First-principles data

1. gas-phase reaction WCl5 + Si(NH2)4 → W(NHSi(NH2)3)Cl4 + HCl, second reactant: a molecular model of an amino group; surface modeled: silicon nitride: ωB97X-D3(BJ) (remark: the new group bends back onto the metal, which a surface may not allow) length of the newly formed W–N bond in the first product 1.93 angstrom, Mayer bond order of the new W-N bond in the first product 1.21, q_Hirshfeld(W) in product 1 0.52 e
2. gaseous W(NEtMe)6: PBE0-D3(BJ) W-N bond distance, center to ligand 2.030 angstrom, q(W) of the central atom, IAO 1.62 e, atoms-in-molecules (AIM) charge of the central W atom 2.74 e